Calculated properties

According to DFT (LDA), ZnAl2GeN4 (space group Pm) has an atomic volume of 11 Å³ per atom.
At the rVV10 level, V2CP2 (space group C2/m, monoclinic) shows an atomic volume of 12 Å³ per atom.
At the r2SCAN+rVV10+SOC level, WAl2 (space group Cmcm) (at 3 GPa) shows an atomic volume of 15 Å³ per atom.
According to DFT (PBEsol), Co8Si3Ge (space group Pm-3m) has an atomic volume of 12 Å³ per atom.
At the BLYP level, CdAu2SiSe2Te2 (space group Fmm2, orthorhombic) shows an atomic volume of 32 Å³ per atom.
At the r2SCAN+rVV10 level, CdPb3Se3Te (space group R3m, rhombohedral) shows an atomic volume of 28 Å³ per atom.
At the N12 level, Pd2Hf (space group P6/mmm, hexagonal) shows an atomic volume of 17 Å³ per atom.
According to PET-OMAD-S (machine-learned potential), wolframite-type NbScO4 has an atomic volume of 12 Å³ per atom.